Calculated properties

| Compound | Space group | System | Method | Remark | Net moment [μB/atom] |
|---|---|---|---|---|---|
| V2RhPd2 | I4/mmm | (101) surface, 8.0 Å film | r²SCAN | doubtful | 0.34 |
| Cs$_{2}$IrClBr$_{5}$(100) surface | I4mm, No. 107 | slab thickness = 11.0 Å | r2SCAN+D3(BJ)-ATM | - | 0.11 |